{"formula": "silicon interstitial close to the SiO2/Si3N4 interface", "case": "2.4 Å into the amorphous Si3N4 from interface 1, bonded to 2 N + 1 O + 1 Si at charge +2, bonded to 2 N + 1 Si at charge -2", "xc": "HISS", "remark": "one site in one model; shallow levels aren't counted; includes a wider rearrangement of the stack; the defect moves or rebonds away from this site; its depth differs with its charge", "lowest-formation-energy charge state with the Fermi level at the valence band edge of amorphous Si3N4 [e]": 2, "thermodynamically stable charge state for E_F at the a-Si3N4 CBM [e]": -2}